According to DFT-LDA, an iodine atom occupying a sulfur lattice site (site 2 of 2) in Y4CSeS2 (space group P2/m) (1 in 8) has a density of states within about 0.4 eV of the Fermi energy of 0.307 states/eV per atom.
According to HSE06 hybrid DFT, Ni2MgSi2 (space group I4/mmm) has a density of states within about 0.4 eV of the Fermi energy of 0.380 states/eV per atom.
At the r2SCAN meta-GGA level, Cd substituting for In in Ag3In (space group C2/m) (1 in 8) shows a density of states within about 0.4 eV of the Fermi energy of 0.295 states/eV per atom.
According to HSEsol, Bi substituting for Sn in Au2AgIn2Sn (space group P-4m2) (1 in 4) has a density of states within about 0.4 eV of the Fermi energy of 0.301 states/eV per atom.
According to DFT (PBEsol), Ta3V3CrGa (space group R3) has a density of states within about 0.4 eV of the Fermi energy of 0.998 states/eV per atom, a Voigt–Reuss–Hill shear modulus of 82.84 GPa, a Hill Young's modulus EH of 218.6 GPa, a highest zone-center phonon frequency of the computed cell of 326.2 1/cm, an excess enthalpy over a mechanical mixture of Pm-3 V6CrGa and Pm-3 Ta6CrGa of 28.96 meV/atom and a Voigt-Reuss-Hill Poisson ratio ν_VRH of 0.319.
At the r2SCAN meta-GGA level, GaPt7Ca2P3 (space group I-4m2) shows a density of states within about 0.4 eV of the Fermi energy of 0.322 states/eV per atom.
According to optB88-vdW, In substituting for Si in Hf2Si (space group I4/mcm) (1 in 8) has a density of states within about 0.4 eV of the Fermi energy of 0.553 states/eV per atom.
At the r2SCAN meta-GGA level, Au2TaZr7C4As2 (space group Cm) (far pair) shows a density of states within about 0.4 eV of the Fermi energy of 0.492 states/eV per atom.
According to r2SCAN+rVV10, Fe6SiGe2 (space group P31m) has a density of states within about 0.4 eV of the Fermi energy of 0.457 states/eV per atom, an electron spin polarization in an energy window around EF of -58.31 % and a maximum local spin moment of 2.651 Bohr magnetons.
According to r2SCAN+SOC, a cadmium atom occupying a magnesium lattice site in Zn6TiMg (space group P4/mmm) (1 in 4) has a density of states within about 0.4 eV of the Fermi energy of 0.489 states/eV per atom.
According to DFT-LDA, Sc4AgAuHgAl (space group C2/m) has a density of states within about 0.4 eV of the Fermi energy of 0.878 states/eV per atom.
According to optB88-vdW, a bismuth atom occupying an antimony lattice site in ZrYSb (space group I4/mmm) (1 in 10) has a density of states within about 0.4 eV of the Fermi energy of 0.934 states/eV per atom.
According to optB88-vdW, Ta2W5Mo (space group Pbam) has a density of states within about 0.4 eV of the Fermi energy of 0.431 states/eV per atom.
According to DFT-LDA, neutral carbon at an interstitial site in Ga6AuY (space group P4/mmm) (32-atom cell) has a density of states within about 0.4 eV of the Fermi energy of 0.340 states/eV per atom.
According to DFT (PBEsol), a tantalum atom occupying a zirconium lattice site in InCoFeZr (space group F-43m) (25% Ta) has a density of states within about 0.4 eV of the Fermi energy of 0.735 states/eV per atom.
According to DFT (PBEsol), a zinc atom occupying a gallium lattice site in Heusler GaFe2V (1 in 8) has a density of states within about 0.4 eV of the Fermi energy of 0.493 states/eV per atom.
At the DFT (PBEsol) level, Ga3InHf8C4 (space group Imm2) shows a density of states within about 0.4 eV of the Fermi energy of 0.305 states/eV per atom and an excess enthalpy over a mechanical mixture of P63/mmc Hf2GaC and P63/mmc Hf2InC of 5.835 meV/atom.
At the DFT (PBEsol) level, Ni3Cu2Ga (space group P-3m1) shows a density of states within about 0.4 eV of the Fermi energy of 0.510 states/eV per atom.
At the r2SCAN meta-GGA level, a zirconium atom occupying an yttrium lattice site in Ga4PdRh3Y2 (space group C222) (1 in 6) shows a density of states within about 0.4 eV of the Fermi energy of 0.524 states/eV per atom.
According to HSE12, Al3PtTa2 (space group R-3m) has a density of states within about 0.4 eV of the Fermi energy of 0.330 states/eV per atom.
At the DFT (PBEsol) level, an yttrium atom occupying a uranium lattice site in ULiN2 (space group I4_1/amd) (12.5% Y) shows a density of states within about 0.4 eV of the Fermi energy of 0.851 states/eV per atom, an electron spin polarization in an energy window around EF of 50.95 %, a total spin moment ms of the cell of 4.998 Bohr magnetons and a maximum local spin moment of 0.754 Bohr magnetons.
At the r2SCAN+SOC level, HgPd5Se (space group P4/mmm) shows a density of states within about 0.4 eV of the Fermi energy of 0.365 states/eV per atom.
According to DFT (PBEsol), Cd substituting for Pd (site 4 of 4) in ZrMn2Pd9 (space group P4/mmm) (1 in 18) has a density of states within about 0.4 eV of the Fermi energy of 0.593 states/eV per atom, an electron spin polarization in an energy window around EF of 21.74 %, a total spin moment ms of the cell of 16.59 Bohr magnetons and a maximum local spin moment of 3.901 Bohr magnetons.
At the HSE06 hybrid DFT level, an antimony atom occupying an aluminum lattice site in L21 AlCu2Ti (1 in 8) shows a density of states within about 0.4 eV of the Fermi energy of 0.344 states/eV per atom.
At the mBEEF level, a molybdenum atom occupying a ruthenium lattice site (site 2 of 3) in Al6NiRu5 (space group P4/mmm) (1 in 20) shows a density of states within about 0.4 eV of the Fermi energy of 0.558 states/eV per atom.
According to rSCAN, Ag substituting for Mg in half-Heusler MgNiSb (space group F-43m) (1 in 8) has a density of states within about 0.4 eV of the Fermi energy of 0.475 states/eV per atom.
At the mBEEF level, neutral hydrogen at an interstitial site in AlSr3O (space group Pm-3m) (40-atom cell) shows a density of states within about 0.4 eV of the Fermi energy of 0.592 states/eV per atom.
According to DFT (PBEsol), Li substituting for Cu (site 5 of 5) in PtCu5 (space group Cm) (1 in 30) has a density of states within about 0.4 eV of the Fermi energy of 0.383 states/eV per atom.
At the DFT (PBEsol) level, Rh3CoRu3Ti (space group Pmm2) shows a density of states within about 0.4 eV of the Fermi energy of 1.126 states/eV per atom, an electron spin polarization in an energy window around EF of 1.48 %, a maximum local spin moment of 1.123 Bohr magnetons and an excess enthalpy over a mechanical mixture of Pmm2 Rh3Co4Ti and Pmm2 Rh3Ru4Ti of 35.61 meV/atom.
According to OFR2, a neutral C vacancy (next to 5 Ta and 1 Zr) in ZrTa3C4 (space group I4/mmm) (40-atom cell) has a density of states within about 0.4 eV of the Fermi energy of 0.304 states/eV per atom.
According to vdW-DF2, CuPd2CaSrGe3 (space group P1) has a density of states within about 0.4 eV of the Fermi energy of 0.549 states/eV per atom.
At the HSE06 hybrid DFT level, Zr4Se3S (space group I4mm) shows a density of states within about 0.4 eV of the Fermi energy of 0.401 states/eV per atom.